Relaxed structures from a DFT study of Co(EtCp) adsorbed on Co/Si-terminated CoSi2(110)

They can include metastable forms and reference structures, such as a clean host or a free molecule. Learned potentials proposed many of the starting structures, and made any amorphous part.

A slab (C7Co31H9Si60), relaxed in rev-vdW-DF2 with the first 54 atoms held:
107
Lattice="11.3475 0 0 -3.7825 10.6985 0 0 0 25" pbc="T T F"
Co 0 0 6
Si 6.935 0.446 6
Si 9.456 1.337 6
Co 5.043 1.783 6
Si 0.63 2.229 6
Si 3.152 3.12 6
Co -1.261 3.566 6
Si 5.674 4.012 6
Si 8.195 4.904 6
Co 3.783 5.349 6
Si -0.63 5.795 6
Si 1.891 6.687 6
Co -2.522 7.132 6
Si 4.413 7.578 6
Si 6.935 8.47 6
Co 2.522 8.915 6
Si -1.891 9.361 6
Si 0.63 10.253 6
Si 1.261 0.446 7.891
Co 8.195 0.892 7.891
Si 3.783 1.337 7.891
Si 6.304 2.229 7.891
Co 1.891 2.675 7.891
Si 8.826 3.12 7.891
Si 0 4.012 7.891
Co 6.935 4.458 7.891
Si 2.522 4.904 7.891
Si 5.043 5.795 7.891
Co 0.63 6.241 7.891
Si 7.565 6.687 7.891
Si -1.261 7.578 7.891
Co 5.674 8.024 7.891
Si 1.261 8.47 7.891
Si 3.782 9.361 7.891
Co -0.63 9.807 7.891
Si 6.304 10.253 7.891
Co 0 0 9.783
Si 6.935 0.446 9.783
Si 9.456 1.337 9.783
Co 5.043 1.783 9.783
Si 0.63 2.229 9.783
Si 3.152 3.12 9.783
Co -1.261 3.566 9.783
Si 5.674 4.012 9.783
Si 8.195 4.904 9.783
Co 3.783 5.349 9.783
Si -0.63 5.795 9.783
Si 1.891 6.687 9.783
Co -2.522 7.132 9.783
Si 4.413 7.578 9.783
Si 6.935 8.47 9.783
Co 2.522 8.915 9.783
Si -1.891 9.361 9.783
Si 0.63 10.253 9.783
Co 8.207 0.908 11.646
Co 1.909 2.692 11.613
Co 0.66 6.215 11.61
Si 7.612 6.7 11.632
Si 1.227 8.473 11.642
Co -0.663 9.809 11.602
Si 1.243 0.466 11.701
Si 3.778 1.335 11.686
Si 6.3 2.216 11.671
Si 8.837 3.131 11.694
Si 0.001 3.996 11.703
Co 6.903 4.504 11.702
Si 4.948 5.786 11.715
Si -1.231 7.565 11.677
Si 3.766 9.382 11.686
Si 6.307 10.254 11.688
Si 2.565 4.902 11.767
Co 5.641 7.977 11.827
Si 6.918 0.463 13.515
Si 9.457 1.327 13.537
Si 5.593 3.896 13.461
Si 8.343 4.891 13.517
Si 1.851 6.704 13.512
Co -2.485 7.122 13.508
Si 7.075 8.528 13.482
Co 2.405 8.985 13.482
Co 0.002 0.026 13.573
Co 5.02 1.748 13.557
Si 0.72 2.248 13.57
Si 3.08 3.071 13.595
Co -1.221 3.536 13.578
Si -0.542 5.808 13.573
Si -1.84 9.379 13.568
Si 0.495 10.254 13.564
Co 6.371 6.128 13.691
Si 4.245 7.665 13.697
Co 3.796 5.345 13.751
C 6.049 6.948 15.62
C 4.65 7.495 15.617
C 5.991 5.531 15.689
C 4.572 5.133 15.809
H 1.433 4.653 15.905
C 3.769 6.285 15.865
H 6.893 7.528 15.992
H 6.797 4.9 16.066
H 1.835 7.183 16.137
H 4.271 4.156 16.187
H 4.455 8.382 16.234
C 2.478 6.426 16.622
C 1.704 5.134 16.856
H 2.293 4.414 17.445
H 0.776 5.337 17.408
H 2.755 6.876 17.598

A slab (C7Co31H9Si60), relaxed in rev-vdW-DF2 with the first 54 atoms held:
107
Lattice="11.3475 0 0 -3.7825 10.6985 0 0 0 25" pbc="T T F"
Co 0 0 6
Si 6.935 0.446 6
Si 9.456 1.337 6
Co 5.043 1.783 6
Si 0.63 2.229 6
Si 3.152 3.12 6
Co -1.261 3.566 6
Si 5.674 4.012 6
Si 8.195 4.904 6
Co 3.783 5.349 6
Si -0.63 5.795 6
Si 1.891 6.687 6
Co -2.522 7.132 6
Si 4.413 7.578 6
Si 6.935 8.47 6
Co 2.522 8.915 6
Si -1.891 9.361 6
Si 0.63 10.253 6
Si 1.261 0.446 7.891
Co 8.195 0.892 7.891
Si 3.783 1.337 7.891
Si 6.304 2.229 7.891
Co 1.891 2.675 7.891
Si 8.826 3.12 7.891
Si 0 4.012 7.891
Co 6.935 4.458 7.891
Si 2.522 4.904 7.891
Si 5.043 5.795 7.891
Co 0.63 6.241 7.891
Si 7.565 6.687 7.891
Si -1.261 7.578 7.891
Co 5.674 8.024 7.891
Si 1.261 8.47 7.891
Si 3.782 9.361 7.891
Co -0.63 9.807 7.891
Si 6.304 10.253 7.891
Co 0 0 9.783
Si 6.935 0.446 9.783
Si 9.456 1.337 9.783
Co 5.043 1.783 9.783
Si 0.63 2.229 9.783
Si 3.152 3.12 9.783
Co -1.261 3.566 9.783
Si 5.674 4.012 9.783
Si 8.195 4.904 9.783
Co 3.783 5.349 9.783
Si -0.63 5.795 9.783
Si 1.891 6.687 9.783
Co -2.522 7.132 9.783
Si 4.413 7.578 9.783
Si 6.935 8.47 9.783
Co 2.522 8.915 9.783
Si -1.891 9.361 9.783
Si 0.63 10.253 9.783
Co 6.923 4.457 11.64
Co 0.637 6.239 11.645
Co 5.665 8.023 11.635
Co -0.622 9.809 11.649
Si 1.246 0.429 11.694
Co 8.225 0.901 11.666
Si 3.79 1.35 11.684
Si 6.299 2.215 11.687
Co 1.866 2.669 11.674
Si 8.835 3.132 11.693
Si -0.025 4.017 11.694
Si 2.54 4.902 11.693
Si 5.029 5.793 11.695
Si 7.569 6.691 11.69
Si -1.267 7.573 11.692
Si 1.272 8.468 11.693
Si 3.764 9.368 11.694
Si 6.322 10.249 11.697
Si 5.675 4.01 13.515
Si 8.21 4.907 13.503
Si -0.655 5.784 13.507
Si 1.893 6.675 13.521
Si 4.415 7.584 13.511
Si 6.942 8.471 13.508
Si -1.926 9.358 13.503
Si 0.643 10.258 13.51
Si 6.927 0.44 13.558
Si 9.313 1.275 13.626
Co 5.042 1.783 13.557
Si 0.743 2.261 13.567
Si 3.173 3.131 13.551
Co 10.07 3.574 13.576
Co 3.791 5.357 13.578
Co 8.822 7.132 13.568
Co 2.51 8.903 13.571
Co 7.56 10.684 13.583
Co -0.613 1.817 15.214
H 5.024 9.553 16.012
H 7.671 1.076 16.594
H 1.757 1.596 16.728
H 0.451 3.975 16.677
C 0.682 1.737 16.813
C -0.009 2.995 16.787
C 11.051 0.701 16.935
C 9.94 2.726 16.891
H 9.144 3.468 16.887
C 9.751 1.305 17.002
C 4.687 9.804 17.029
H 7.477 10.333 16.969
C 8.44 0.617 17.239
H 3.685 9.373 17.163
H 5.363 9.31 17.744
H 8.13 0.84 18.277

A slab (C7Co31H9Si60), relaxed in rev-vdW-DF2 with the first 54 atoms held:
107
Lattice="11.3475 0 0 -3.7825 10.6985 0 0 0 25" pbc="T T F"
Co 0 0 6
Si 6.935 0.446 6
Si 9.456 1.337 6
Co 5.043 1.783 6
Si 0.63 2.229 6
Si 3.152 3.12 6
Co -1.261 3.566 6
Si 5.674 4.012 6
Si 8.195 4.904 6
Co 3.783 5.349 6
Si -0.63 5.795 6
Si 1.891 6.687 6
Co -2.522 7.132 6
Si 4.413 7.578 6
Si 6.935 8.47 6
Co 2.522 8.915 6
Si -1.891 9.361 6
Si 0.63 10.253 6
Si 1.261 0.446 7.891
Co 8.195 0.892 7.891
Si 3.783 1.337 7.891
Si 6.304 2.229 7.891
Co 1.891 2.675 7.891
Si 8.826 3.12 7.891
Si 0 4.012 7.891
Co 6.935 4.458 7.891
Si 2.522 4.904 7.891
Si 5.043 5.795 7.891
Co 0.63 6.241 7.891
Si 7.565 6.687 7.891
Si -1.261 7.578 7.891
Co 5.674 8.024 7.891
Si 1.261 8.47 7.891
Si 3.782 9.361 7.891
Co -0.63 9.807 7.891
Si 6.304 10.253 7.891
Co 0 0 9.783
Si 6.935 0.446 9.783
Si 9.456 1.337 9.783
Co 5.043 1.783 9.783
Si 0.63 2.229 9.783
Si 3.152 3.12 9.783
Co -1.261 3.566 9.783
Si 5.674 4.012 9.783
Si 8.195 4.904 9.783
Co 3.783 5.349 9.783
Si -0.63 5.795 9.783
Si 1.891 6.687 9.783
Co -2.522 7.132 9.783
Si 4.413 7.578 9.783
Si 6.935 8.47 9.783
Co 2.522 8.915 9.783
Si -1.891 9.361 9.783
Si 0.63 10.253 9.783
Co 1.901 2.696 11.614
Co 0.651 6.221 11.612
Si 7.623 6.703 11.64
Co -0.651 9.797 11.604
Si 1.254 0.463 11.698
Co 8.203 0.897 11.68
Si 3.773 1.328 11.683
Si 6.297 2.219 11.668
Si 8.823 3.141 11.697
Si -0.012 4.001 11.709
Co 6.897 4.511 11.703
Si 4.95 5.778 11.692
Si -1.246 7.56 11.701
Co 5.68 7.979 11.726
Si 1.255 8.47 11.678
Si 3.773 9.36 11.682
Si 6.318 10.244 11.689
Si 2.56 4.907 11.765
Si 6.871 0.426 13.5
Si 9.504 1.35 13.516
Co 5.013 1.758 13.547
Si 5.608 3.909 13.476
Si 1.83 6.648 13.546
Co 8.826 7.106 13.549
Si 7.035 8.527 13.543
Si 0.554 10.232 13.539
Co 0.015 0.017 13.569
Si 0.697 2.255 13.573
Si 3.07 3.07 13.585
Co -1.253 3.564 13.584
Si 8.255 4.877 13.585
Si -0.555 5.823 13.574
Si 4.332 7.638 13.562
Co 2.479 8.915 13.553
Si -1.828 9.364 13.56
Co 3.802 5.35 13.75
Co 6.284 6.236 13.661
C 4.85 5.184 15.737
C 5.882 6.235 15.74
H 2.447 8.66 15.663
H 5.081 4.136 15.938
C 3.592 5.776 16.023
C 5.162 7.451 16.121
H 6.868 6.028 16.163
H 2.693 5.218 16.277
C 3.814 7.174 16.326
H 5.634 8.422 16.277
C 2.758 8.177 16.638
H 0.999 6.89 16.654
H 3.192 9.006 17.22
C 1.501 7.625 17.302
H 0.783 8.434 17.498
H 1.737 7.134 18.258

A slab (C7Co31H9Si60), relaxed in rev-vdW-DF2 with the first 54 atoms held:
107
Lattice="11.3475 0 0 -3.7825 10.6985 0 0 0 25" pbc="T T F"
Co 0 0 6
Si 6.935 0.446 6
Si 9.456 1.337 6
Co 5.043 1.783 6
Si 0.63 2.229 6
Si 3.152 3.12 6
Co -1.261 3.566 6
Si 5.674 4.012 6
Si 8.195 4.904 6
Co 3.783 5.349 6
Si -0.63 5.795 6
Si 1.891 6.687 6
Co -2.522 7.132 6
Si 4.413 7.578 6
Si 6.935 8.47 6
Co 2.522 8.915 6
Si -1.891 9.361 6
Si 0.63 10.253 6
Si 1.261 0.446 7.891
Co 8.195 0.892 7.891
Si 3.783 1.337 7.891
Si 6.304 2.229 7.891
Co 1.891 2.675 7.891
Si 8.826 3.12 7.891
Si 0 4.012 7.891
Co 6.935 4.458 7.891
Si 2.522 4.904 7.891
Si 5.043 5.795 7.891
Co 0.63 6.241 7.891
Si 7.565 6.687 7.891
Si -1.261 7.578 7.891
Co 5.674 8.024 7.891
Si 1.261 8.47 7.891
Si 3.782 9.361 7.891
Co -0.63 9.807 7.891
Si 6.304 10.253 7.891
Co 0 0 9.783
Si 6.935 0.446 9.783
Si 9.456 1.337 9.783
Co 5.043 1.783 9.783
Si 0.63 2.229 9.783
Si 3.152 3.12 9.783
Co -1.261 3.566 9.783
Si 5.674 4.012 9.783
Si 8.195 4.904 9.783
Co 3.783 5.349 9.783
Si -0.63 5.795 9.783
Si 1.891 6.687 9.783
Co -2.522 7.132 9.783
Si 4.413 7.578 9.783
Si 6.935 8.47 9.783
Co 2.522 8.915 9.783
Si -1.891 9.361 9.783
Si 0.63 10.253 9.783
Co 6.924 4.458 11.646
Co 0.64 6.244 11.636
Co 5.667 8.024 11.643
Co -0.619 9.808 11.637
Si 1.252 0.434 11.694
Co 8.22 0.896 11.677
Si 3.787 1.351 11.685
Si 6.298 2.219 11.682
Co 1.861 2.667 11.673
Si 8.838 3.137 11.691
Si -0.018 4.018 11.694
Si 2.539 4.901 11.694
Si 5.03 5.796 11.695
Si 7.571 6.692 11.693
Si -1.265 7.574 11.691
Si 1.275 8.47 11.696
Si 3.765 9.361 11.693
Si 6.33 10.246 11.694
Si 6.909 0.431 13.547
Si 5.666 4.01 13.513
Si 8.226 4.908 13.5
Si -0.637 5.793 13.511
Si 1.885 6.673 13.52
Si 4.414 7.591 13.519
Si 6.955 8.48 13.51
Si -1.903 9.359 13.504
Si 0.633 10.252 13.509
Si 9.357 1.294 13.564
Co 5.047 1.785 13.551
Si 0.772 2.277 13.626
Si 3.166 3.136 13.551
Co -1.259 3.582 13.573
Co 3.793 5.364 13.576
Co -2.518 7.134 13.568
Co 2.513 8.903 13.579
Co -3.768 10.688 13.579
Co 10.692 1.781 15.217
H 2.849 1.271 15.988
H -2.46 10.023 16.593
H 8.266 1.773 16.668
C 9.348 1.792 16.78
C 10.169 2.962 16.824
H 9.824 3.991 16.762
H 6.106 10.306 16.849
C 10.207 0.648 16.873
C 2.756 0.895 17.018
C 0.214 1.099 16.998
C 0.181 2.536 16.957
H 1.047 3.193 16.998
C 1.406 0.219 17.235
H 3.577 0.183 17.187
H 2.901 1.743 17.704
H -2.439 10.547 18.275

A slab (C7Co31H9Si60), relaxed in rev-vdW-DF2 with the first 54 atoms held:
107
Lattice="11.3475 0 0 -3.7825 10.6985 0 0 0 25" pbc="T T F"
Co 0 0 6
Si 6.935 0.446 6
Si 9.456 1.337 6
Co 5.043 1.783 6
Si 0.63 2.229 6
Si 3.152 3.12 6
Co -1.261 3.566 6
Si 5.674 4.012 6
Si 8.195 4.904 6
Co 3.783 5.349 6
Si -0.63 5.795 6
Si 1.891 6.687 6
Co -2.522 7.132 6
Si 4.413 7.578 6
Si 6.935 8.47 6
Co 2.522 8.915 6
Si -1.891 9.361 6
Si 0.63 10.253 6
Si 1.261 0.446 7.891
Co 8.195 0.892 7.891
Si 3.783 1.337 7.891
Si 6.304 2.229 7.891
Co 1.891 2.675 7.891
Si 8.826 3.12 7.891
Si 0 4.012 7.891
Co 6.935 4.458 7.891
Si 2.522 4.904 7.891
Si 5.043 5.795 7.891
Co 0.63 6.241 7.891
Si 7.565 6.687 7.891
Si -1.261 7.578 7.891
Co 5.674 8.024 7.891
Si 1.261 8.47 7.891
Si 3.782 9.361 7.891
Co -0.63 9.807 7.891
Si 6.304 10.253 7.891
Co 0 0 9.783
Si 6.935 0.446 9.783
Si 9.456 1.337 9.783
Co 5.043 1.783 9.783
Si 0.63 2.229 9.783
Si 3.152 3.12 9.783
Co -1.261 3.566 9.783
Si 5.674 4.012 9.783
Si 8.195 4.904 9.783
Co 3.783 5.349 9.783
Si -0.63 5.795 9.783
Si 1.891 6.687 9.783
Co -2.522 7.132 9.783
Si 4.413 7.578 9.783
Si 6.935 8.47 9.783
Co 2.522 8.915 9.783
Si -1.891 9.361 9.783
Si 0.63 10.253 9.783
Co 1.859 2.661 11.599
Co 6.967 4.46 11.607
Co 0.666 6.254 11.613
Si 3.732 9.347 11.643
Co -0.619 9.816 11.623
Si 6.312 10.242 11.627
Si 1.259 0.43 11.688
Co 8.195 0.854 11.689
Si 3.767 1.35 11.686
Si 6.295 2.254 11.671
Si 8.845 3.123 11.692
Si -0.012 4.035 11.698
Si 2.509 4.873 11.669
Si 5.055 5.741 11.697
Si 7.586 6.691 11.705
Si -1.236 7.577 11.693
Si 1.272 8.477 11.722
Co 5.596 8.014 11.892
Si 6.752 0.545 13.494
Si 8.193 4.92 13.533
Co 3.812 5.008 13.514
Si 7.065 8.476 13.534
Co 7.531 10.684 13.5
Si 9.498 1.461 13.561
Co 4.952 1.954 13.565
Si 0.604 2.227 13.558
Co -1.26 3.636 13.569
Si 5.889 4.05 13.598
Si -0.482 5.837 13.589
Si 1.91 6.591 13.568
Co -2.444 7.129 13.571
Co 2.566 8.925 13.55
Si -1.827 9.401 13.569
Si 0.592 10.299 13.575
Si 2.866 2.934 13.675
Si 4.311 7.272 13.676
Co 4.936 10.018 13.724
C 4.087 9.026 15.473
C 4.552 7.602 15.616
H 3.036 9.29 15.682
H 6.658 5.726 15.818
C 5.187 9.873 15.817
H 3.855 6.913 16.115
H 8.866 0.198 16.178
H 8.705 7.182 16.18
C 5.92 7.685 16.169
C 6.284 9.009 16.243
C 6.687 6.489 16.619
H 7.243 9.386 16.598
C 8.13 6.758 17.025
H 8.632 5.828 17.325
H 6.131 6.027 17.459
H 8.194 7.469 17.863
